When HfZr2S6 [C2/m] is calculated with rev-vdW-DF2, the theoretical band gap is 0.77 eV.
When MnFe3Ni8 [Fmmm] (+4.5% shear strain between [001] and [010]) is calculated with WC, the density of states within about 0.4 eV of the Fermi level is 0.963 states/eV per atom, the spin polarisation near the Fermi level is -34.26 % and the largest spin moment on one atom is 2.914 μB.
We ran PBEsol on Hf3Zr3CoBi2 [P-62m] (-1% biaxial strain in the (0001) plane) and found that its volume is 20.8 Å³/atom.
We ran SOGGA11 on Mg3As2 [C2/m] and found that its hole mass (harmonic mean over directions) is 0.281 m_e.
When CrHfCN [Fdd2] is calculated with HSE06 (remark: doubtful: it includes the strain energy of another functional's geometry), the energy relative to the I-4m2 order is -13.30 meV/atom.
When V15Cr [Cmmm] is calculated with LDA, the density of states within about 0.4 eV of the Fermi level is 1.563 states/eV per atom.
We ran LDA on Hf2InC MAX phase and found that its density of states within about 0.2 eV of the Fermi level is 0.252 states/eV per atom.
When FePt2Co [Pmmm] is calculated with HISS (remark: doubtful: the cell isn't fully relaxed), the theoretical band gap is 0.00 eV.
When Si5H10N2Te2 [C2/c] (at 6 GPa) is calculated with HSE06, the theoretical band gap is 2.73 eV.
When NaSrSbCl6 [P312] is calculated with BLYP, the lowest optical phonon at the zone centre (negative if imaginary) is 10.59 cm⁻¹.
We ran PET-OMAD-S (machine-learned potential) on BaZn2Si2O7 [Cmcm] (+1.5% shear strain between [100] and [001]) and found that its energy relative to the unstrained cell is 0.460 meV/atom and its shear stress is 0.700 GPa.
We ran PBEsol on AgNiI4 [C2] and found that its density is 5.550 g/cm³, its mean distance to the nearest neighbour is 2.511 Å, its lattice constant a is 8.529 Å, its lattice constant b is 10.97 Å, its lattice constant c is 6.015 Å and its β of the conventional cell is 134.2 °.